[r2SCAN] amorphous In-Ga-Zn-O (In:Ga:Zn = 2:1:3), O atom (neighbours Ga at 1.91 Å (which has 4 O), Zn at 1.96 Å (4 O), Zn at 2.04 Å (4 O), Zn at 2.07 Å (4 O); 2.21 Å from the defect) at an O vacancy (charge +2; the missing O was bonded to 2 Ga and 2 Zn; nearest metals Ga at 2.1 Å, Zn at 2.2 Å, Zn at 2.4 Å, Ga at 2.4 Å and Zn at 3.2 Å) (remark: such values missed their lab check; a learned potential made the glass; the sign means little, as η is near 1): ¹⁷O QCC (C_Q) = 2.37 MHz, EFG asymmetry parameter η = 0.98